Computed values

At the PBEsol level, the (0001) surface of TaCo3 (P63/mmc) (10.3 Å film) shows an E_surf of 2.9 J/m2.